{"formula": "RbNa2SbO4", "sg": "I-42m", "case": "(100) surface, 14.9 Å film", "xc": "MS-PBEl", "remark": "doubtful: it includes the strain energy of another functional's geometry", "surface energy [J/m2]": 0.43}
{"formula": "CuSiO3", "sg": "Pmma", "case": "Sn substituting for Si, 1 in 6", "xc": "BEEF-vdW", "remark": "not the ground state; doubtful: it relaxed to a cell whose proportions differ from the given one's by over 8%", "net spin moment of the cell [μB]": 3.024, "largest spin moment on one atom [μB]": 0.607}
{"formula": "Cd3Zn3S5Se", "sg": "P1", "case": "zinc-site aluminum (site 1 of 3), 1 of 6 replaced", "xc": "r²SCAN", "calculated widest gap near the Fermi level [eV]": 1.519, "calculated gap between filled and empty levels [eV]": 0.000}
{"formula": "InS", "sg": "Pnnm", "case": "indium-site calcium, 1 of 16 replaced", "xc": "r²SCAN", "net spin moment of the cell [μB]": 1, "largest spin moment on one atom [μB]": 0.164}
{"formula": "Nb4Al3", "sg": "Cmmm", "case": "Zn substituting for Al, 1 in 12", "xc": "HSE06", "substitution energy [eV]": 0.29}
{"formula": "MgRh4Zn2In", "sg": "P4/mmm", "case": "neutral antisite indium on the zinc sublattice (site 2 of 2), supercell of 32 atoms", "xc": "optB88-vdW", "density of states within about 0.4 eV of the Fermi level [states/eV per atom]": 0.492}
{"formula": "UOS(100) slab", "sg": "P4/nmm", "case": "film 7.5 angstroms in thickness", "xc": "PBEsol", "net magnetic moment [μB/atom]": 0.67}
{"formula": "NaLiTe(010) slab", "sg": "Pnma", "case": "film 9.1 angstroms in thickness", "xc": "r²SCAN", "electron affinity [eV]": 2.10}
{"formula": "UAg2Tl2Se4(010) slab", "sg": "C2/m", "case": "film 6.3 angstroms in thickness", "xc": "BEEF-vdW", "ionization energy [eV]": 4.86}
{"formula": "Co5NiSe8", "sg": "I-4m2", "case": "neutral O interstitial, 28-atom cell", "xc": "PBEsol", "density of states within about 0.4 eV of the Fermi level [states/eV per atom]": 0.593}
{"formula": "B4NP2As", "sg": "Cm", "case": "(010) surface, 7.6 Å film", "xc": "TM", "ionization energy [eV]": 5.50}
{"formula": "MgRh2", "case": "(10-10)-oriented film, approximately 13 Å thick", "xc": "HSE06", "density of states within about 0.2 eV of the Fermi level [states/eV per atom]": 0.478}
{"formula": "Pd6SnSb2", "sg": "P-62m", "xc": "PET-OMat-S (machine-learned potential)", "lowest optical phonon at the zone centre (negative if imaginary) [cm⁻¹]": 42.47}
{"formula": "Sr4PtPd5P6", "sg": "Immm", "case": "neutral phosphorus interstitial, 32-atom supercell, referenced to the pure elements", "xc": "PET-MAD-S 1.6 (machine-learned potential)", "formation energy [eV]": 2.47}
{"formula": "Sc4Bi2O(100) slab", "sg": "I4/mmm", "case": "film 8.6 angstroms in thickness", "xc": "LDA", "density of states within about 0.2 eV of the Fermi level [states/eV per atom]": 1.132}
{"formula": "Ni4ZnAl3", "sg": "P4/mmm", "case": "(110) surface, 4.0 Å film", "xc": "SG4", "remark": "doubtful: it includes the strain energy of another functional's geometry", "surface energy [J/m2]": 1.93}
{"formula": "HfWO4", "sg": "P4/nmm", "case": "(100) surface, 3.5 Å film", "xc": "LDA", "ionization energy [eV]": 3.91}
{"formula": "Rb2Cd2SSe2", "sg": "C2/m", "xc": "PBEsol", "volume [Å³/atom]": 30.6}
{"formula": "Hf5Bi4", "sg": "I4/m", "xc": "r²SCAN", "density of states within about 0.2 eV of the Fermi level [states/eV per atom]": 0.942}
{"formula": "MgLaCuZn(110) slab", "sg": "F-43m", "case": "film 4.9 angstroms in thickness", "xc": "HSE06", "density of states within about 0.2 eV of the Fermi level [states/eV per atom]": 0.330}
{"formula": "Na2Nb2Se3S", "sg": "P3m1", "case": "(11-20) surface, 8.7 Å film", "xc": "HSE06", "calculated band gap [eV]": 0.87}
{"formula": "Mg2HfGa5", "sg": "P-1", "case": "neutral Mg vacancy, 32-atom cell, from the pure elements", "xc": "HSE06", "remark": "doubtful: it includes the strain energy of another functional's geometry", "formation energy [eV]": -0.22}
{"formula": "Pd3TeSe3", "sg": "Cm", "xc": "PBEsol", "density of states within about 0.4 eV of the Fermi level [states/eV per atom]": 0.489, "shear modulus (Hill average) [GPa]": 25.10, "Young's modulus (Hill average) [GPa]": 68.58, "energy of mixing from Pd3Te4 and Pd3Se4 in the C2/m structure [meV/atom]": 11.15, "Poisson's ratio (Hill average)": 0.366, "longitudinal speed of sound in a polycrystal [km/s]": 3.824}
{"formula": "RbNaCuP", "sg": "P2_1/m", "xc": "r²SCANh", "calculated band gap [eV]": 1.62}